| formula | space group | method | remark | result |
|---|---|---|---|---|
| In6N4PAs | P3m1 | HSE | doubtful: it includes the strain energy of another functional's geometry | formation energy 0.1 eV per atom |
| In2Te5 | C2/m | r²SCAN | doubtful: it relaxed to a cell whose proportions differ from the given one's by over 8% | density of states within about 0.2 eV of the Fermi level 0.475 states/eV per atom |